Computed values

H2O2 adsorbed on chlorinated monoclinic HfO2(-111), with 2.3 terminal Cl and 6.9 bridging Cl per nm², coverage 0.76 per nm², intact by r²SCAN+rVV10 => shortest O-H···Cl hydrogen bond length, from adsorbate H to acceptor Cl 2.25 Å, largest change in d(O–H) from the free to the adsorbed molecule 0.014 Å, maximum adsorption-induced O–O bond length change 0.002 Å